## orthorhombic intermetallic NbZnAl (space group Imma)
r²SCAN results
maximum ρλ over the transport axes: 58.3 ×10⁻¹⁶ Ω m²

## orthorhombic intermetallic In13Sn3 (space group Amm2)
r²SCAN results
electron occupation of the 5s subshell per indium atom: 1.3
centre of gravity of the occupied In 5s states with respect to the Fermi energy: -4.59 eV
electron occupation of the 5p subshell per indium atom: 1.7
centre of gravity of the occupied In 5p states with respect to the Fermi energy: -3.54 eV
electron occupation of the 5s subshell per tin atom: 1.5
centre of gravity of the occupied Sn 5s states with respect to the Fermi energy: -6.56 eV